DFT results

Formula, Case, Method, Remark, Result
amorphous In-Ga oxide (In:Ga = 1:5), "O atom (bonded to 4 Ga; to 3 Ga without the defect; 3.64 Å from the defect) at an O vacancy holding one H (charge -1; as H on metal; the missing O was bonded to 3 Ga; nearest metals Ga at 1.9 Å, Ga at 2.1 Å, Ga at 2.2 Å, Ga at 3.2 Å and Ga at 3.3 Å)", LAK on r2SCAN geometries, "such values missed their lab check; a learned potential made the glass; metals trap two of the electrons, and in HSE06 such forms are almost never as stable as charge +1; the sign means little, as η is near 1", C_Q (e²qQ/h) of ¹⁷O -1.61 MHz
a-In–Ga–Zn–O with cation ratio In:Ga:Zn = 5:1:3, "O atom (bonded to 4 In at 2.07 to 2.47 Å), no defects, quench #6", r2SCAN with semicore states, such values missed their lab check; a learned potential made the glass, C_Q (e²qQ/h) of ¹⁷O -3.53 MHz
amorphous In-Zn-O with In:Zn = 5:1, "O atom (bonded to 2 In and 1 Zn at 1.92 to 2.20 Å), no defects, quench #3", LAK on r2SCAN geometries, such values missed their lab check; a learned potential made the glass, C_Q (e²qQ/h) of ¹⁷O 2.59 MHz
amorphous Ga-Zn-O with Ga:Zn = 1:5, "O atom (bonded to 2 Ga and 1 Zn; 3.01 Å from the defect) at interstitial H (charge -1; as H on metal; nearest metals Zn at 1.6 Å, Ga at 1.7 Å, Ga at 3.1 Å, Zn at 3.2 Å and Zn at 3.4 Å)", HSE06 on r2SCAN geometries, such values missed their lab check; a learned potential made the glass; usually not the lowest form at this charge, C_Q (e²qQ/h) of ¹⁷O 5.94 MHz
a-In–Ga–Zn–O with cation ratio In:Ga:Zn = 4:1:1, "O atom (bonded to 3 In and 1 Ga; 3.84 Å from the defect) at interstitial H (charge -1; as a hydroxyl; nearest metals In at 2.6 Å, In at 2.7 Å, In at 2.7 Å, In at 2.7 Å and In at 2.7 Å)", r2SCAN, "such values missed their lab check; a learned potential made the glass; the structure isn't a minimum in HSE06; it may ionize in a larger cell; metals trap two of the electrons, and in HSE06 such forms are almost never as stable as charge +1", C_Q (e²qQ/h) of ¹⁷O 3.42 MHz; electric field gradient asymmetry parameter 0.73
amorphous Ga-Zn-O with Ga:Zn = 1:2, "O atom (bonded to 2 Ga and 1 Zn; 2.75 Å from the defect) at an O vacancy holding one H (charge +1; as H on metal; the missing O was bonded to 2 Ga and 1 Zn; nearest metals Zn at 1.9 Å, Ga at 2.0 Å, Ga at 2.4 Å, Zn at 3.2 Å and Ga at 3.3 Å)", LAK on r2SCAN geometries, "such values missed their lab check; a learned potential made the glass; the sign means little, as η is near 1", C_Q (e²qQ/h) of ¹⁷O -5.28 MHz
a-In–Ga–Zn–O with cation ratio In:Ga:Zn = 1:3:2, "O atom (bonded to 2 Ga and 1 Zn; 3.84 Å from the defect) at an O vacancy (charge 0; the missing O was bonded to 1 In and 2 Ga; nearest metals Ga at 1.8 Å, In at 1.8 Å, Ga at 2.8 Å, Ga at 3.3 Å and Zn at 3.3 Å)", HSE06 on r2SCAN geometries, such values missed their lab check; a learned potential made the glass, C_Q (e²qQ/h) of ¹⁷O 5.44 MHz
a-In–Ga–Zn–O with cation ratio In:Ga:Zn = 2:3:1, "O atom (bonded to 1 In, 1 Ga and 1 Zn; 3.18 Å from the defect) at interstitial H (charge -1; as a hydroxyl; nearest metals Ga at 2.3 Å, Ga at 2.3 Å, Ga at 2.7 Å, In at 2.8 Å and In at 2.9 Å)", r2SCAN, "such values missed their lab check; a learned potential made the glass; metals trap two of the electrons, and in HSE06 such forms are almost never as stable as charge +1", C_Q (e²qQ/h) of ¹⁷O 4.78 MHz; electric field gradient asymmetry parameter 0.40
a-In–Ga–Zn–O with cation ratio In:Ga:Zn = 1:1:4, "O atom (bonded to 1 In and 3 Zn; 3.31 Å from the defect) at an O vacancy (charge +2; the missing O was bonded to 1 In and 3 Zn; nearest metals Zn at 1.8 Å, Zn at 2.0 Å, Zn at 2.2 Å, In at 2.4 Å and Ga at 3.5 Å)", LAK on r2SCAN geometries, "such values missed their lab check; a learned potential made the glass; the sign means little, as η is near 1", C_Q (e²qQ/h) of ¹⁷O -1.88 MHz
a-In–Ga–Zn–O with cation ratio In:Ga:Zn = 3:2:1, "O atom (bonded to 3 In and 1 Ga at 1.91 to 2.45 Å), no defects, quench #7", r2SCAN with semicore states, "such values missed their lab check; a learned potential made the glass; the sign means little, as η is near 1", C_Q (e²qQ/h) of ¹⁷O -4.01 MHz
a-In–Ga–Zn–O with cation ratio In:Ga:Zn = 1:2:1, "O atom (bonded to 1 Ga and 3 Zn at 1.92 to 2.01 Å), no defects, quench #5", r2SCAN with semicore states, such values missed their lab check; a learned potential made the glass, C_Q (e²qQ/h) of ¹⁷O 2.31 MHz
a-In–Ga–Zn–O with cation ratio In:Ga:Zn = 5:1:6, "O atom (bonded to 3 In and 1 Zn; 3.97 Å from the defect) at interstitial H (charge +1; as a hydroxyl; nearest metals Ga at 2.6 Å, In at 2.7 Å, In at 2.8 Å, In at 2.9 Å and Zn at 3.3 Å)", r2SCAN, such values missed their lab check; a learned potential made the glass, C_Q (e²qQ/h) of ¹⁷O 3.64 MHz; electric field gradient asymmetry parameter 0.48
amorphous In-Ga oxide (In:Ga = 1:2), "O atom (bonded to 2 In and 1 Ga; to 3 In and 1 Ga without the defect; 1.53 Å from the defect) at interstitial H (charge +1; as a hydroxyl; nearest metals Ga at 2.3 Å, In at 2.4 Å, In at 2.6 Å, Ga at 2.7 Å and In at 2.9 Å)", r2SCAN, such values missed their lab check; a learned potential made the glass, C_Q (e²qQ/h) of ¹⁷O 3.70 MHz; electric field gradient asymmetry parameter 0.63
amorphous In-Zn oxide (In:Zn = 1:5), "O atom (of a hydroxyl; neighbours Zn at 2.04 Å (which has 4 O), Zn at 2.05 Å (4 O), In at 2.14 Å (5 O); H at 0.979 Å; 0.98 Å from the defect) at interstitial H (charge +1; as a hydroxyl; nearest metals In at 2.5 Å, Zn at 2.5 Å, Zn at 2.6 Å, Zn at 2.8 Å and Zn at 2.8 Å)", r2SCAN, such values missed their lab check; a learned potential made the glass; includes a lasting rearrangement of the glass, C_Q (e²qQ/h) of ¹⁷O -5.23 MHz; electric field gradient asymmetry parameter 0.62
a-In–Ga–Zn–O with cation ratio In:Ga:Zn = 1:1:2, "O atom (bonded to 1 In, 1 Ga and 1 Zn at 1.82 to 2.26 Å), no defects, quench #7", LAK on r2SCAN geometries, such values missed their lab check; a learned potential made the glass, C_Q (e²qQ/h) of ¹⁷O 5.11 MHz
amorphous In-Zn oxide (In:Zn = 1:2), "O atom (bonded to 1 In and 3 Zn at 1.93 to 2.47 Å), defect-free, quenched sample 4", LAK on r2SCAN geometries, such values missed their lab check; a learned potential made the glass, C_Q (e²qQ/h) of ¹⁷O -1.67 MHz
amorphous In-Zn-O with In:Zn = 1:3, "O atom (bonded to 3 In and 1 Zn; 3.83 Å from the defect) at interstitial H (charge +1; as a hydroxyl; nearest metals Zn at 2.3 Å, Zn at 2.4 Å, In at 2.6 Å, In at 2.8 Å and In at 2.9 Å)", r2SCAN, such values missed their lab check; a learned potential made the glass, C_Q (e²qQ/h) of ¹⁷O 2.23 MHz; electric field gradient asymmetry parameter 0.74
amorphous In-Zn-O with In:Zn = 2:1, "O atom (bonded to 4 In; 2.83 Å from the defect) at interstitial H (charge +1; as a hydroxyl; nearest metals Zn at 2.4 Å, In at 2.6 Å, In at 2.8 Å, In at 2.8 Å and In at 3.4 Å)", LAK on r2SCAN geometries, such values missed their lab check; a learned potential made the glass; includes a lasting rearrangement of the glass, C_Q (e²qQ/h) of ¹⁷O 1.96 MHz
amorphous Ga-Zn-O with Ga:Zn = 5:1, "O atom (neighbours Ga at 1.94 Å (which has 3 O), Zn at 2.01 Å (4 O), Ga at 2.03 Å (4 O), Ga at 2.05 Å (5 O); 2.3 Å from the defect) at an O vacancy (charge 0; the missing O was bonded to 3 Ga; nearest metals Ga at 1.5 Å, Ga at 1.6 Å, Ga at 2.1 Å, Ga at 3.6 Å and Ga at 3.7 Å)", LAK on r2SCAN geometries, "such values missed their lab check; a learned potential made the glass; the sign means little, as η is near 1", C_Q (e²qQ/h) of ¹⁷O -1.87 MHz; electric field gradient asymmetry parameter 0.90
amorphous In2O3, "O atom (bonded to 3 In; 2.99 Å from the defect) at interstitial H (charge -1; as H on metal; nearest metals In at 1.7 Å, In at 3.1 Å, In at 3.1 Å, In at 3.2 Å and In at 3.5 Å)", r2SCAN, such values missed their lab check; a learned potential made the glass; usually not the lowest form at this charge; includes a lasting rearrangement of the glass, C_Q (e²qQ/h) of ¹⁷O 5.81 MHz; electric field gradient asymmetry parameter 0.20
a-In–Ga–Zn–O with cation ratio In:Ga:Zn = 10:1:1, "O atom (bonded to 3 In and 1 Zn; 2.80 Å from the defect) at an O vacancy (charge 0; the missing O was bonded to 4 In; nearest metals In at 1.5 Å, In at 1.9 Å, In at 2.4 Å, In at 2.6 Å and In at 3.7 Å)", r2SCAN, "such values missed their lab check; a learned potential made the glass; includes a lasting rearrangement of the glass; the sign means little, as η is near 1", C_Q (e²qQ/h) of ¹⁷O 2.24 MHz; electric field gradient asymmetry parameter 0.90
amorphous In-Ga-O with In:Ga = 1:1, "O atom (bonded to 2 In and 1 Ga; 3.91 Å from the defect) at interstitial H (charge -1; as a hydroxyl; nearest metals In at 2.4 Å, Ga at 2.6 Å, In at 2.8 Å, Ga at 3.1 Å and Ga at 3.3 Å)", HSE06 on r2SCAN geometries, "such values missed their lab check; a learned potential made the glass; metals trap two of the electrons, and in HSE06 such forms are almost never as stable as charge +1", C_Q (e²qQ/h) of ¹⁷O 5.96 MHz
Ga2O3 (amorphous), "O atom (bonded to 3 Ga; 2.21 Å from the defect) at an O vacancy holding two H (charge +2; as one H on metal and a hydroxyl; the missing O was bonded to 3 Ga; nearest metals Ga at 1.8 Å, Ga at 1.9 Å, Ga at 2.3 Å, Ga at 3.0 Å and Ga at 3.7 Å)", LAK on r2SCAN geometries, "such values missed their lab check; a learned potential made the glass; the sign means little, as η is near 1", C_Q (e²qQ/h) of ¹⁷O -4.44 MHz
a-In–Ga–Zn–O with cation ratio In:Ga:Zn = 1:4:1, "O atom (bonded to 2 In, 1 Ga and 1 Zn; 3.29 Å from the defect) at interstitial H (charge -1; as a hydroxyl; nearest metals Ga at 2.4 Å, Ga at 2.5 Å, Ga at 2.6 Å, Ga at 3.0 Å and In at 3.1 Å)", LAK on r2SCAN geometries, "such values missed their lab check; a learned potential made the glass; metals trap two of the electrons, and in HSE06 such forms are almost never as stable as charge +1; the sign means little, as η is near 1", C_Q (e²qQ/h) of ¹⁷O -1.87 MHz
amorphous Ga-Zn-O with Ga:Zn = 2:1, "O atom (bonded to 2 Ga and 1 Zn; 2.80 Å from the defect) at an O vacancy (charge +2; the missing O was bonded to 2 Ga and 1 Zn; nearest metals Ga at 1.8 Å, Zn at 2.3 Å, Ga at 2.4 Å, Ga at 3.1 Å and Ga at 3.1 Å)", r2SCAN, such values missed their lab check; a learned potential made the glass, C_Q (e²qQ/h) of ¹⁷O 6.22 MHz; electric field gradient asymmetry parameter 0.52
a-In–Ga–Zn–O with cation ratio In:Ga:Zn = 3:1:1, "O atom (bonded to 3 In and 1 Zn; 2.83 Å from the defect) at interstitial H (charge -1; as a hydroxyl; nearest metals In at 2.3 Å, Zn at 2.3 Å, Zn at 2.6 Å, In at 2.7 Å and In at 2.8 Å)", LAK on r2SCAN geometries, "such values missed their lab check; a learned potential made the glass; it may ionize in a larger cell; metals trap two of the electrons, and in HSE06 such forms are almost never as stable as charge +1", C_Q (e²qQ/h) of ¹⁷O 2.36 MHz
amorphous In-Ga-Zn oxide (In:Ga:Zn = 2:1:2), "O atom (bonded to 2 In and 1 Ga; to 1 In, 1 Ga and 2 Zn without the defect; 2.87 Å from the defect) at an O vacancy (charge +2; the missing O was bonded to 2 In, 1 Ga and 1 Zn; nearest metals Ga at 1.6 Å, Zn at 2.1 Å, In at 2.6 Å, In at 2.8 Å and Zn at 3.4 Å)", LAK on r2SCAN geometries, such values missed their lab check; a learned potential made the glass, C_Q (e²qQ/h) of ¹⁷O 4.79 MHz
a-In–Ga–Zn–O with cation ratio In:Ga:Zn = 1:3:6, "O atom (bonded to 1 In and 2 Ga; 3.20 Å from the defect) at an O vacancy (charge 0; the missing O was bonded to 1 Ga and 3 Zn; nearest metals Ga at 1.6 Å, Zn at 1.7 Å, Zn at 1.8 Å, Zn at 2.7 Å and Zn at 3.0 Å)", r2SCAN, such values missed their lab check; a learned potential made the glass, C_Q (e²qQ/h) of ¹⁷O 4.98 MHz; electric field gradient asymmetry parameter 0.28
reduced-density amorphous InGaZnO4 (ρ = 4.75 g cm⁻³), "O atom (bonded to 2 Ga and 1 Zn; 3.60 Å from the defect) at an O vacancy (charge +2; the missing O was bonded to 1 In and 3 Zn; nearest metals Zn at 2.0 Å, Zn at 2.5 Å, In at 2.5 Å, Zn at 2.9 Å and Zn at 3.2 Å)", LAK on r2SCAN geometries, such values missed their lab check; a learned potential made the glass, C_Q (e²qQ/h) of ¹⁷O 4.60 MHz
amorphous In-Ga-O with In:Ga = 2:1, "O atom (bonded to 3 In; to 3 In and 1 Ga without the defect; 3.46 Å from the defect) at interstitial H (charge +1; as a hydroxyl; nearest metals In at 2.5 Å, In at 2.6 Å, In at 2.7 Å, In at 2.7 Å and Ga at 3.2 Å)", LAK on r2SCAN geometries, such values missed their lab check; a learned potential made the glass, C_Q (e²qQ/h) of ¹⁷O 3.26 MHz
amorphous Ga-Zn-O with Ga:Zn = 1:1, "O atom (bonded to 1 Ga and 3 Zn; to 2 Ga and 1 Zn without the defect; 3.22 Å from the defect) at interstitial H (charge -1; as a hydroxyl; nearest metals Zn at 2.4 Å, Ga at 2.5 Å, Ga at 2.6 Å, Zn at 2.7 Å and Ga at 3.0 Å)", r2SCAN, such values missed their lab check; a learned potential made the glass; metals trap two of the electrons; includes a lasting rearrangement of the glass, C_Q (e²qQ/h) of ¹⁷O 3.39 MHz; electric field gradient asymmetry parameter 0.82
amorphous In-Zn-O with In:Zn = 1:1, "O atom (bonded to 1 In and 2 Zn; 2.46 Å from the defect) at an O vacancy (charge 0; the missing O was bonded to 1 In and 3 Zn; nearest metals In at 1.5 Å, Zn at 1.9 Å, Zn at 2.2 Å, Zn at 2.9 Å and Zn at 3.3 Å)", HSE06 on r2SCAN geometries, "such values missed their lab check; a learned potential made the glass; the sign means little, as η is near 1", C_Q (e²qQ/h) of ¹⁷O -4.42 MHz